DFT results

At the r2SCAN+rVV10 level, a rearranged form of fluorinated α-Al2O3(1-102), with terminal F and bridging F, after adsorbing 6.6 HF per nm² (1.22 nm² slab cell) (remark: a rebuilt layer, which a real surface needn't reach; from a provisional projection) shows an average O-Al back-bond ICOHP before surface modification (bonds that stay intact, surface O that receives 1 added H) of -6.17 eV and an average O-Al back-bond ICOHP after surface modification (unbroken bonds, surface O with 1 added H) of -4.73 eV.